Computed values

Crystal, Space group, System, Theory, Remark, Result
monoclinic hafnia, "P2_1/c, no. 14", "C–H complex (C_O–H_i), O site surrounded by 4 Hf atoms averaging 2.20 Å away, m_tot(q = -2) = 1 μB, m_tot(q = -3) = 0 μB", HISS, one charge is never the lowest (negative U); the pair isn't bound at some charges; the host also self-traps holes; such values missed their lab check, emission width at 0 K (hole capture at charge -3) 0.51 eV
β-Si3N4, P63/m, "interstitial C, net spin 0 μB at charge +2 and 1 μB at charge +1", r²SCAN, such values missed their lab check, emission width at 0 K (electron capture at charge +2) 0.40 eV
c-silicon, -, "Pt–Zn complex (Pt_Si–Zn_Si), N↑ − N↓ equivalent to 0 μB at q = 0 and 1 μB at q = -1", r²SCAN, such values missed their lab check, emission width at 0 K (hole capture at charge -1) 0.08 eV
4H-silicon carbide, -, "substitutional Co on the Si site, h configuration on the Si sublattice, M(q = 0) = 3 μ_B, M(q = -1) = 4 μ_B, with the q = 0 state metastable", DD-r2SCAN, the spin is unsure; such values missed their lab check, emission width at 0 K (electron capture at charge 0) 0.36 eV; emission width at 0 K (hole capture at charge -1) 0.32 eV